With HISS+SOC, we obtain for a sheet of CuSe2Cl in P21/c (1L nanosheet) an electron effective mass of 1.18 m_e. With HISS, we obtain for ordered Ga0.2Al0.8As0.4Sb0.6 in I-4m2 (remark: doubtful) an electron effective mass of 0.28 m_e. With PBEsol, we obtain for Ba2TlPCl2 in P-6m2 an electron effective mass of 0.35 m_e. Calculations on a sheet of tungsten ditelluride (WTe2) in P-6m2 (layer count 2) with rVV10 yield an electron effective mass of 0.32 m_e. With r2SCAN+D3(BJ)-ATM, we obtain for RbLiPdF6 in P312 (remark: doubtful) an electron effective mass of 6.61 m_e. Calculations on a sheet of YSiTe3 in P-31m (1L nanosheet) with r2SCAN+rVV10 yield an electron effective mass of 0.38 m_e. Calculations on ordered Zn0.5Cd0.5SnO3 in R32 with PBEsol yield an electron effective mass of 0.13 m_e. With TASK, we obtain for ordered AlSi0.5Ge0.5O3 in P31m an electron effective mass of 0.51 m_e. Calculations on a sheet of tellurium disulfide (TeS2) in C2 (layer count 4) with LDA yield an electron effective mass of 1.03 m_e. With PBEsol, we obtain for BaSr3Sb2O in I4mm an electron effective mass of 0.17 m_e. Calculations on ordered AuInTe1.75Se0.25 in Cm with PBEsol yield an electron effective mass of 0.25 m_e. Calculations on Al10As8BiP in P-4 with PBEsol yield an electron effective mass of 0.29 m_e.